Calculated properties

Calculations on LiCoAlF6 (P4_2nm) with hybrid DFT (HSE06) yield a highest Co on-site moment magnitude within atom-centered spheres of 2.66 Bohr magnetons. With r²SCAN shifted to the HSE06 gap, we obtain for LiAgSiF6 (P-31c) a zero-frequency electronic refractive index of 1.43, an optical dielectric constant of 2.03, a real part of the complex refractive index at 589 nm of 1.43, a double refraction at long wavelengths of 0.002, a refractive-index anisotropy at 589 nm of 0.002 and an Abbe number Vd of 100. With DFT (r2SCAN), we obtain for RhPtBi2 (P-3m1) a G-modulus of 37.0 GPa, an E of 101 GPa, a Poisson's ratio (μ) of 0.36, a ρ_calc of 13.5 g/cm³, a B of 120 GPa and a universal anisotropy of 0.33. With r²SCAN+rVV10, we obtain for CoPdSb6 (C2/m) a cobalt electric field gradient (Vzz) of -1.89 ×10²¹ V/m², a η of the EFG at Co of 0.47, a magnitude of the Co quadrupole coupling constant of 19.2 MHz, a highest Co NQR frequency of 4.01 MHz, a palladium electric field gradient (Vzz) of -1.82 ×10²¹ V/m² and a η of the EFG at Pd of 0.61. With r²SCAN+rVV10 shifted to the HSE06 gap, we obtain for BaGdAgSeS2 (Cmcm) a zero-frequency electronic refractive index of 2.48, an optical dielectric constant of 6.14, a real part of the complex refractive index at 589 nm of 2.64, a double refraction at long wavelengths of 0.059, a refractive-index anisotropy at 589 nm of 0.078 and an optical absorption edge at 1 μm⁻¹ (direct transitions only) of 2.99 eV. With DFT (r2SCAN), we obtain for NaLaGa4S8 (Fddd) a ratio of bulk to shear moduli (K/G) of 1.62, a speed of longitudinal sound waves of 4.49 km s⁻¹, a transverse sound velocity of 2.62 km s⁻¹, a mean acoustic wave velocity of 2.90 km s⁻¹, a θ_Debye of 305 K and a minimum lattice thermal conductivity of 0.67 W/m·K. With DFT (r2SCAN), we obtain for Ni2Pt (Cmcm) an unscreened free-carrier plasma energy ħω_p of 5.86 eV, a minimum unscreened plasma energy over polarizations of 5.64 eV, a plasmonic FOM (−Re ε/Im ε) at 633 nm of 0.66, a total solar absorptance of an opaque surface of 27 %, a light transmittance τv of a 10 nm layer of 18 % and a hyperbolic window width of 0.00 eV. Calculations on Zr4GaN2 (Cmcm) with DFT (r2SCAN) yield a zirconium 4d density of states at the Fermi energy per eV per zirconium atom of 0.50, a gallium 4s density of states at the Fermi energy per eV per gallium atom of 0.006, a gallium 4p density of states at the Fermi energy per eV per gallium atom of 0.16 and a nitrogen 2p density of states at the Fermi energy per eV per nitrogen atom of 0.054. Calculations on LiVF3 (R3c) with r²SCAN+U yield a Curie point of 10 K, a magnetic ordering temperature in the mean-field approximation of 14 K, a Weiss temperature θW of 14 K, a spin wave (SW) bandwidth WSW of 4.8 meV, a Dsw of 5.8 meV Å² and a magnetic exchange stiffness (Aex) of 0.13 pJ/m. Calculations on Sc4NiGa (C2/c) with DFT (r2SCAN) yield a 4p orbital population per Ga atom (occupied states) of 2.9 and an EF-referenced center of mass of the occupied Ga 4p partial DOS of -1.84 eV. With r²SCAN+U+rVV10, we obtain for Cs3VBr7 (P4/mbm) an energy above the hull (EAH) of 48 meV atom⁻¹ and a ρ_calc of 4.19 g/cm³. Calculations on CsAgIn2I8 (P-3) with r²SCAN+rVV10 yield a formation energy of -0.8 eV/atom.